Calculated properties

Ti4GaGe [P-6m2] (on the lattice of Ti4GaSn) was studied in DFT (r2SCAN), where its near-Fermi-level density of states (DOS, window half-width ≈ 0.2 eV) equals 0.951 states/eV per atom.